DFT results

According to r2SCAN meta-GGA, a neutral Nb-on-Ta antisite (Nb_Ta) in TaNbSn in I4mm, tetragonal (27 atoms per supercell) has a mean outward shift of the defect site's first shell of neighbours of 0.002 Å and a largest shift of a host atom of 0.009 Å.
According to DFT (PBEsol), Se incorporated on the Br sublattice (Se_Br) in InSb2O4Br in P4/mmm, tetragonal (1-in-4 replacement) (remark: doubtful) has a net spin moment of the cell of 0.260 μB and a largest spin moment on one atom of 0.129 μB.
According to DFT (PBEsol), Pb5STe4 in Immm, orthorhombic has a volume of 32 Å³/atom.
At the HSE06 hybrid DFT level, Cd3Zn4Se7 in R3, rhombohedral shows a calculated widest gap near the Fermi level of 1.947 eV and a calculated gap between filled and empty levels of 1.947 eV.
According to r2SCAN meta-GGA, Ni substituting for Zn (next to 1 W, 5 Zn and 8 Zr) in Zr4WZn3 in P4/mmm (1 in 12) has a substitution energy of 0.3 eV.
According to DFT (PBEsol), GaAl2B2As5 in R3m has a formation energy of -0.1 eV/atom.
According to r2SCAN meta-GGA, Ta4GaTe4S4 in F-43m, cubic has a volume of 25 Å³/atom.
At the BEEF-vdW level, a neutral Al-on-Sb antisite in In3AlAs3Sb in Pmm2 (32-atom cell, from the pure elements) (remark: doubtful: it includes the strain energy of another functional's geometry) shows a formation energy of 2.1 eV.
According to r2SCAN meta-GGA, SiGe4C3 in I-42m, tetragonal has an elastic constant C44 of 145.1 GPa, an energy of mixing from Si5C3 and Ge5C3 in the I-42m structure of 70.29 meV/atom, a Poisson's ratio (Hill average) of 0.181, a Vickers hardness (empirical estimate) of 17.73 GPa, a longitudinal speed of sound in a polycrystal of 7.594 km/s and a transverse speed of sound in a polycrystal of 4.739 km/s.
According to r2SCAN meta-GGA, GaO in Immm, orthorhombic has a volume of 13 Å³/atom.
At the DFT (PBEsol) level, the (010) surface of Cu2In2Sb in C2/m, monoclinic (slab thickness = 11.5 Å) shows a work function of 4.4 eV.
According to r2SCAN meta-GGA, Ta5S8 in C2/m, monoclinic has a density of 8.003 g/cm³, a mean distance to the nearest neighbour of 2.447 Å, a lattice constant a of 11.69 Å, a lattice constant b of 6.973 Å, a lattice constant c of 8.195 Å and a β of the conventional cell of 133.9 °.
According to HSE06 hybrid DFT, Bi incorporated on the Pb sublattice (Bi_Pb) (6-fold site) in Pb2STe in Pmc21, orthorhombic (1-in-16 replacement) has a substitution energy of 1.2 eV.
According to DFT-LDA, a two-dimensional (2D) nanosheet of 1T-SnSSe (1-layer slab) (remark: doubtful: it includes the strain energy of another functional's geometry) has a formation energy of -0.4 eV/atom.
At the r2SCAN+D3(BJ)-ATM level, a neutral Se self-interstitial (Se_i) in Hf3Zr2S9Se in P3m1, trigonal (45 atoms per supercell) shows a calculated widest gap near the Fermi level of 0.509 eV and a calculated gap between filled and empty levels of 0.509 eV.
According to HSE06 hybrid DFT, Te substituting for Se in La4PtSeS2 in P2/m (1 in 4) has a density of states within about 0.4 eV of the Fermi level of 0.494 states/eV per atom.